Calculations on ordered MgSe0.2Te0.8 (No. 119) with PBEsol yield an E_f of -0.89 eV atom⁻¹.
Calculations on Mg3HgS2Te2 (No. 156) with LDA (remark: doubtful: it includes the strain energy of another functional's geometry) yield an E_f of -0.90 eV atom⁻¹.
Calculations on Ge4S6SeTe (No. 160) with rev-vdW-DF2 (remark: doubtful: it includes the strain energy of another functional's geometry) yield an E_f of -0.23 eV atom⁻¹.
With HSE06, we obtain for GaRhRuSc (No. 216) an E_f of -0.93 eV atom⁻¹.
With LDA, we obtain for Ru4ZrHf3Sb4 (No. 215) an E_f of -0.55 eV atom⁻¹.
With HSE06, we obtain for Ni2PdCoN (No. 123) an E_f of -0.18 eV atom⁻¹.
With AM05, we obtain for hexagonal Pd2Ge (P-62m) (remark: doubtful: it includes the strain energy of another functional's geometry) an E_f of -0.55 eV atom⁻¹.
Calculations on GaAl2Co3 (No. 164) with r²SCAN yield an E_f of -0.45 eV atom⁻¹.
Calculations on Au3AsS4 (No. 31) with r2SCAN-L yield an E_f of -0.01 eV atom⁻¹.
With LDA, we obtain for CdHfO3 (cadmium hafnate) (No. 148) an E_f of -3.00 eV atom⁻¹.
Calculations on Bi3Zn2Ba4P (No. 8) with PBEsol yield an E_f of -0.79 eV atom⁻¹.
Calculations on Rb4GaBr5 (I4) with r²SCAN yield an E_f of -1.78 eV atom⁻¹.
With MACE-MPA-0 (machine-learned potential), we obtain for Hf2ScN2 (No. 71) an E_f of -1.52 eV atom⁻¹.
With PBEsol, we obtain for Cd4SSe2Te (No. 99) an E_f of -0.41 eV atom⁻¹.
With r2SCAN-L, we obtain for BaMgPd2Ag2 (P-3m1) an E_f of -0.31 eV atom⁻¹.
With PBEsol, we obtain for Al3ScMg2O8 (No. 166) an E_f of -3.13 eV atom⁻¹.
Calculations on SnZn2SiSbAs3 (No. 1) with PBEsol yield an E_f of -0.10 eV atom⁻¹.
With SevenNet-0 (machine-learned potential), we obtain for HfLa2BaO6 (No. 146) an E_f of -3.35 eV atom⁻¹.
With r²SCAN, we obtain for KRbSe (No. 131) an E_f of -1.27 eV atom⁻¹.
Calculations on TaRh2Al (P4/mmm) with RPA@r2SCAN yield an E_f of -0.81 eV atom⁻¹.
Calculations on Pt3Ni2Cu (P4/mmm) with MS0 (remark: doubtful) yield an E_f of -0.18 eV atom⁻¹.
With PBEsol, we obtain for LaS2 (lanthanum disulphide) (No. 12) an E_f of -1.89 eV atom⁻¹. In the lab, LaS2 (phase not stated) shows a formation enthalpy of -145 kcal/mol (298 K).
Calculations on AgPt3Ca2 (No. 166) with r2SCAN+SOC yield an E_f of -0.80 eV atom⁻¹.
With r²SCAN, we obtain for AgBiO3 (silver bismuthate) (No. 12) an E_f of -0.66 eV atom⁻¹.